Computed values

Q: What does r2SCAN meta-GGA give for CuMgZnAlSe4 [I-4]?
A: The incompressibility is 63 GPa.

Q: What does r²SCAN+rVV10 give for monoclinic BaSr2GeI2 [C2/m, monoclinic]?
A: The incompressibility is 22 GPa.